* intermetallic NiSn [P6<sub>3</sub>/mmc], +1.5% uniaxial strain along [0001], other dimensions held: WC (remark: without LO-TO splitting) top zone-centre optical mode 272 cm^-1
* intermetallic NiAgAl<sub>2</sub> [Fm-3m]: DFT (r2SCAN) formation enthalpy -0.25 eV/atom